First-principles data

Task: estimate the LAK on r2SCAN geometries result for an In atom (bonded to 5 O; 3.99 Å from the defect) at interstitial H (charge -1; as a hydroxyl; nearest metals Zn at 2.4 Å, Zn at 2.5 Å, Zn at 2.6 Å, In at 2.6 Å and Ga at 2.8 Å) in amorphous InGaZnO4 (remark: such values missed their lab check, which had only other elements; a learned potential made the glass; it may ionize in a larger cell; metals trap two of the electrons, and in HSE06 such forms are almost never as stable as charge +1).
Answer: quadrupole coupling C_Q of ¹¹⁵In 107 MHz